Simulation summary

Q: What does r2SCAN give for Bi6O12Pb (P-1)?
A: The modulus of rigidity is 28 GPa and the E is 74 GPa.

Q: What does Boltzmann equation in PET-MAD, on a structure that the potential relaxed and DFT didn't give for AlBa2KTe4 (P-42_1c) (temperature: 300)?
A: The direction-averaged lattice thermal conductivity at 300 K from the phonon BTE with a machine-learning interatomic potential is 0.58 W m⁻¹ K⁻¹, the BTE-calculated κ_latt in the direction of easiest heat flow at 300 K (ML interatomic potential) is 0.70 W m⁻¹ K⁻¹, the min. principal κL (300 K, BTE, MLIP) is 0.32 W m⁻¹ K⁻¹, the κL anisotropy (max/min) at 300 K from the phonon BTE with an ML potential is 2.19, the average isotopically pure lattice thermal conductivity at 300 K (BTE, machine-learning potential) is 0.58 W m⁻¹ K⁻¹ and the MLIP-BTE average phonon linewidth normalized by frequency at 300 K is 3.80 %.

Task: estimate the G0W0 with spin-orbit coupling result for GeO5Te (P-1).
Answer: computed band gap 4.70 eV

Task: estimate the r2SCAN result for CoNi6Pd (Fm-3m).
Answer: largest atomic magnetic moment 1.99 μ_B, μ0M 0.86 T, Fermi-level spin polarization magnitude 68 % and ferromagnetic stabilization energy relative to the lowest competing magnetic order 81 meV per magnetic atom

Q: What does r2SCAN's bands fitted to HSE06's (without spin-orbit coupling) give for MgS8SbSc3Zn (R3m) (temperature: 300, bands: hse06, doping: 20)?
A: The HSE06 energy gap Eg of the underlying band structure (overlap taken as negative) is 1.06 eV.

Q: What does r2SCAN+rVV10 give for AlAs2Sb (Pnma)?
A: The magnetic moment per atom is 0.00 μ_B/atom.

Task: estimate the r2SCAN result for B2Fe2Mo (P4/mbm).
Answer: mean atomic volume 9.8 Å³ per atom

Task: estimate the r2SCAN+rVV10 result for AsRuSe(010) surface (Pc).
Answer: surface energy σ 1.17 J m⁻²

Q: What does HSE06 give for Be13Cu2Te14 (Pm) (temperature: 300)?
A: The lattice thermal conductivity along the c axis at 300 K (BTE, HSE06) is 2.06 W m⁻¹ K⁻¹.

Task: estimate the Meep, on r2SCAN+D4 with the gap of HSE06 result for Ag2Li4Te3 (P-3m1).
Answer: wire-grid polarizer extinction ratio at 248 nm 43.4 dB and TM transmittance of the wire-grid polarizer at 248 nm 34 %

Q: What does r2SCAN+rVV10 give for S5SeZr3(2-1-12) surface (P31m)?
A: The surface energy σ is 0.61 J m⁻².

Q: What does r2SCAN give for Rh5Si3(110) surface (Pbam)?
A: The surface energy σ is 2.03 J m⁻².